## dysprosium ruthenate in No. 227, at T = 600 K
r²SCAN results
median mean free path Λ of thermal energy carriers: 21 nm
median v<sub>g</sub> of heat-carrying phonons: 3.0 km/s
median relaxation time of heat-carrying phonons: 5.9 ps

## Gd2GeI2 in P-3m1, at 600 K
r²SCAN+rVV10 results
median mean free path Λ of thermal energy carriers: 19 nm
median v<sub>g</sub> of heat-carrying phonons: 1.7 km/s
median relaxation time of heat-carrying phonons: 11 ps

## Yb2Si2O7 in C2/m, at 600 K
r²SCAN results
median mean free path Λ of thermal energy carriers: 22 nm
median v<sub>g</sub> of heat-carrying phonons: 3.0 km/s
median relaxation time of heat-carrying phonons: 5.7 ps

## ahlfeldite (NiSeO<sub>3</sub>·2H<sub>2</sub>O), at T = 300 K
r²SCAN+U results
median mean free path Λ of thermal energy carriers: 25 nm
median v<sub>g</sub> of heat-carrying phonons: 2.6 km/s
median relaxation time of heat-carrying phonons: 6.8 ps

## yttrium trifluoride in No. 165, at T = 300 K
r²SCAN results
median mean free path Λ of thermal energy carriers: 5.3 nm
median v<sub>g</sub> of heat-carrying phonons: 2.8 km/s
median relaxation time of heat-carrying phonons: 1.8 ps

## ordered CuBSe<sub>0.5</sub>S<sub>1.5</sub> in No. 5, at T = 300 K
r²SCAN results
median mean free path Λ of thermal energy carriers: 190 nm
median v<sub>g</sub> of heat-carrying phonons: 3.5 km/s
median relaxation time of heat-carrying phonons: 44 ps

## Ca(VO)<sub>2</sub>(PO<sub>4</sub>)<sub>2</sub> in No. 43, at T = 300 K
r²SCAN+U results
median mean free path Λ of thermal energy carriers: 24 nm
median v<sub>g</sub> of heat-carrying phonons: 3.9 km/s
median relaxation time of heat-carrying phonons: 6.2 ps

## BiCrSnO<sub>6</sub> in No. 102, at T = 600 K
r²SCAN+U results
median mean free path Λ of thermal energy carriers: 43 nm
median v<sub>g</sub> of heat-carrying phonons: 3.3 km/s
median relaxation time of heat-carrying phonons: 12 ps

## SiTe2 in P21/c, at 600 K
r²SCAN+rVV10 results
median mean free path Λ of thermal energy carriers: 8.6 nm
median v<sub>g</sub> of heat-carrying phonons: 1.2 km/s
median relaxation time of heat-carrying phonons: 6.3 ps

## Ba<sub>2</sub>RhO<sub>4</sub> in No. 142, at T = 300 K
r²SCAN results
median mean free path Λ of thermal energy carriers: 13 nm
median v<sub>g</sub> of heat-carrying phonons: 2.4 km/s
median relaxation time of heat-carrying phonons: 5.8 ps

## CaSn2O5 in P-1, at 600 K
r²SCAN results
median mean free path Λ of thermal energy carriers: 4.1 nm
median v<sub>g</sub> of heat-carrying phonons: 2.9 km/s
median relaxation time of heat-carrying phonons: 1.4 ps

## GdYScSbO<sub>7</sub> in No. 74, at T = 300 K
r²SCAN results
median mean free path Λ of thermal energy carriers: 15 nm
median v<sub>g</sub> of heat-carrying phonons: 3.3 km/s
median relaxation time of heat-carrying phonons: 3.8 ps

## AuAlCr4S8 in F-43m, at 300 K
r²SCAN results
median mean free path Λ of thermal energy carriers: 15 nm
median v<sub>g</sub> of heat-carrying phonons: 2.4 km/s
median relaxation time of heat-carrying phonons: 8.8 ps

## Ba3Mn2S6 in I4/mmm, at 300 K
r²SCAN+rVV10 results
median mean free path Λ of thermal energy carriers: 12 nm
median v<sub>g</sub> of heat-carrying phonons: 2.1 km/s
median relaxation time of heat-carrying phonons: 5.9 ps

## Si<sub>7</sub>C in No. 215, at T = 600 K
r²SCAN results
median mean free path Λ of thermal energy carriers: 97 nm
median v<sub>g</sub> of heat-carrying phonons: 4.7 km/s
median relaxation time of heat-carrying phonons: 16 ps

## Ba<sub>2</sub>CaCr<sub>2</sub>O<sub>6</sub> in No. 139, at T = 300 K
r²SCAN+U results
median mean free path Λ of thermal energy carriers: 26 nm
median v<sub>g</sub> of heat-carrying phonons: 2.8 km/s
median relaxation time of heat-carrying phonons: 9.1 ps

## TlBiS2 in R-3m, at 300 K
r²SCAN+rVV10 results
median mean free path Λ of thermal energy carriers: 4.1 nm
median v<sub>g</sub> of heat-carrying phonons: 1.6 km/s
median relaxation time of heat-carrying phonons: 4.2 ps

## Co<sub>5</sub>MnSe<sub>8</sub> in No. 216, at T = 300 K
r²SCAN results
median mean free path Λ of thermal energy carriers: 94 nm
median v<sub>g</sub> of heat-carrying phonons: 2.5 km/s
median relaxation time of heat-carrying phonons: 37 ps

## KTlHgSnTe<sub>4</sub> in No. 23, at T = 300 K
r²SCAN+rVV10 results
median mean free path Λ of thermal energy carriers: 14 nm
median v<sub>g</sub> of heat-carrying phonons: 1.2 km/s
median relaxation time of heat-carrying phonons: 8.9 ps

## BaCa<sub>2</sub>V<sub>2</sub>O<sub>8</sub> in No. 148, at T = 600 K
r²SCAN results
median mean free path Λ of thermal energy carriers: 1.9 nm
median v<sub>g</sub> of heat-carrying phonons: 2.4 km/s
median relaxation time of heat-carrying phonons: 0.95 ps

## BaNi<sub>2</sub>(PO<sub>4</sub>)<sub>2</sub> in No. 148, at T = 600 K
r²SCAN+U results
median mean free path Λ of thermal energy carriers: 8.0 nm
median v<sub>g</sub> of heat-carrying phonons: 2.8 km/s
median relaxation time of heat-carrying phonons: 2.6 ps

## cobalt indate in No. 227, at T = 600 K
r²SCAN+U results
median mean free path Λ of thermal energy carriers: 84 nm
median v<sub>g</sub> of heat-carrying phonons: 3.0 km/s
median relaxation time of heat-carrying phonons: 24 ps

## InSbS<sub>4</sub> in No. 74, at T = 300 K
r²SCAN results
median mean free path Λ of thermal energy carriers: 73 nm
median v<sub>g</sub> of heat-carrying phonons: 2.3 km/s
median relaxation time of heat-carrying phonons: 29 ps

## SrLaZnRuO6 in Pc, at 300 K
r²SCAN results
median mean free path Λ of thermal energy carriers: 33 nm
median v<sub>g</sub> of heat-carrying phonons: 2.9 km/s
median relaxation time of heat-carrying phonons: 9.7 ps

## barium nickel vanadate in No. 148, at T = 600 K
r²SCAN+U results
median mean free path Λ of thermal energy carriers: 7.8 nm
median v<sub>g</sub> of heat-carrying phonons: 2.6 km/s
median relaxation time of heat-carrying phonons: 3.0 ps

## CuCr<sub>3</sub>O<sub>8</sub> in No. 12, at T = 300 K
r²SCAN+U results
median mean free path Λ of thermal energy carriers: 9.7 nm
median v<sub>g</sub> of heat-carrying phonons: 3.0 km/s
median relaxation time of heat-carrying phonons: 3.1 ps

## PtSc<sub>6</sub>O<sub>12</sub> in No. 148, at T = 300 K
r²SCAN results
median mean free path Λ of thermal energy carriers: 36 nm
median v<sub>g</sub> of heat-carrying phonons: 3.7 km/s
median relaxation time of heat-carrying phonons: 6.9 ps

## Tl<sub>2</sub>Au<sub>4</sub>S<sub>3</sub> in No. 59, at T = 300 K
r²SCAN results
median mean free path Λ of thermal energy carriers: 3.7 nm
median v<sub>g</sub> of heat-carrying phonons: 0.94 km/s
median relaxation time of heat-carrying phonons: 3.9 ps

## gallium(II) sulfide in No. 166, at T = 300 K
r²SCAN+rVV10 results
median mean free path Λ of thermal energy carriers: 100 nm
median v<sub>g</sub> of heat-carrying phonons: 2.5 km/s
median relaxation time of heat-carrying phonons: 34 ps

## SrPdWO<sub>6</sub> in No. 149, at T = 600 K
r²SCAN results
median mean free path Λ of thermal energy carriers: 8.9 nm
median v<sub>g</sub> of heat-carrying phonons: 2.4 km/s
median relaxation time of heat-carrying phonons: 3.7 ps

## BaCdAsF in P4/nmm, at 300 K
r²SCAN results
median mean free path Λ of thermal energy carriers: 32 nm
median v<sub>g</sub> of heat-carrying phonons: 1.9 km/s
median relaxation time of heat-carrying phonons: 15 ps

## strontium indium sulfide in No. 66, at T = 300 K
r²SCAN+rVV10 results
median mean free path Λ of thermal energy carriers: 40 nm
median v<sub>g</sub> of heat-carrying phonons: 2.0 km/s
median relaxation time of heat-carrying phonons: 17 ps